Calculated properties

## (101) PbBaCl$_{4}$ surface (P4/mmm, No. 123), 16.3 Å film
DFT-LDA results
valence band maximum below the vacuum level: 7.21 eV

## HgZn2S2Se (P3m1), (11-20) surface, 4.0 Å film
HISS+SOC results
valence band maximum below the vacuum level: 6.79 eV

## Pb3CdS4 (Imm2), (100) surface, 10.1 Å film
optB88-vdW results
valence band maximum below the vacuum level: 5.03 eV

## (001) CdK$_{2}$GeSe$_{4}$ surface (I$\bar{4}$2m, No. 121), 10.2 Å film
HSE06 hybrid DFT results
valence band maximum below the vacuum level: 5.69 eV